Calculated properties

- exchange reaction PtF6(g) + TiCl4(g) → PtClF5(g) + TiCl3F(g): PBE0-D3(BJ)//ωB97X-D3(BJ) (remark: not checked against measurements; strong spin-orbit coupling is left out) enthalpy change from reactants to products at 298 K -102.0 kJ mol⁻¹